DFT results

| Compound | Case | Theory | Remark | ⁶⁷Zn quadrupole coupling C_Q (eQV_zz/h) [MHz] | Electric field gradient asymmetry parameter |
|---|---|---|---|---|---|
| low-density non-crystalline InGaZnO₄ (mass density 5.53 g/cm³) | Zn atom (bonded to 4 O; 2.48 Å from the defect) at an O vacancy holding one H (charge +1; as H on metal; the missing O was bonded to 1 Ga and 2 Zn; nearest metals Zn at 2.1 Å, Ga at 2.2 Å, Zn at 2.5 Å, Zn at 3.3 Å and Ga at 3.8 Å) | r2SCAN meta-GGA | such values missed their lab check; a learned potential made the glass; includes a lasting rearrangement of the glass | -26.1 | 0.51 |